DFT results

Formula & Case & Functional & Remark & Result \\
\hline
clean AlN(10-10) surface & ordered monolayer of the phosphonic acid C11H25O4P (R-PO(OH)2 → RPO3H* + H*, R = 11-hydroxyundecyl, H* on a surface anion) & BEEF-vdW on rev-vdW-DF2 geometries & this kind of calculation missed its lab check; at one density or more, protons moved, so the layer isn't quite the equation's product; at one density or more, the molecules pull a cation off the surface, and may etch it & SAM packing density with the lowest energy per adsorbate (2.59 vs 3.24 vs 4.32) 3.24 molecules/nm² \\
adsorbate-free Pt(111) surface & ordered monolayer of the phosphonic acid C11H26NO3P (R-PO(OH)2 → RPO3H* + ½ H2, R = 11-aminoundecyl) & rev-vdW-DF2 & this kind of calculation missed its lab check; at one density or more, includes a rearrangement of the surface & SAM packing density with the lowest energy per adsorbate (3.75 vs 4.28 vs 5) 3.75 molecules/nm² \\
adsorbate-free Ni(111) surface & ordered monolayer of the alcohol C10H5F17O (R-OH → RO* + ½ H2, R = 1H,1H,2H,2H-perfluorodecyl) & BEEF-vdW on rev-vdW-DF2 geometries & this kind of calculation missed its lab check & SAM packing density with the lowest energy per adsorbate (2.4 vs 2.75 vs 3.21) 2.75 molecules/nm² \\
adsorbate-free Au(111) surface & ordered monolayer of the alcohol C12H26O (R-OH → RO* + ½ H2, R = dodecyl) & rev-vdW-DF2 & this kind of calculation missed its lab check; without the herringbone reconstruction & SAM packing density with the lowest energy per adsorbate (3.92 vs 4.58 vs 5.49) 4.58 molecules/nm² \\
pristine (110) surface of rutile SnO2 & ordered monolayer of the sulfonic acid C6H6O3S (R-SO3H → RSO3* + H*, R = phenyl, H* on a surface anion) & r2SCAN+rVV10 on rev-vdW-DF2 geometries & this kind of calculation missed its lab check; sensitive to the slab's thickness; at one density or more, not every molecule is bonded to the surface & SAM packing density with the lowest energy per adsorbate (2.33 vs 3.11 vs 4.66) 2.33 molecules/nm² \\
clean RuAl(110) surface & ordered monolayer of the sulfonic acid C8H18O3S (R-SO3H → RSO3* + ½ H2, R = octyl) & BEEF-vdW on rev-vdW-DF2 geometries & this kind of calculation missed its lab check; r2SCAN+rVV10's magnetism here may be an artefact & grafting density that minimizes the energy per molecule (candidates 3.19 and 3.99) 3.99 molecules/nm² \\
clean GaN(10-10) surface & ordered monolayer of the amine C6H7N (R-NH2 → RNH2*, R = phenyl) & rev-vdW-DF2 & this kind of calculation missed its lab check; at one density or more, protons moved, so the layer isn't quite the equation's product & SAM packing density with the lowest energy per adsorbate (2.43 vs 3.04 vs 4.06) 3.04 molecules/nm² \\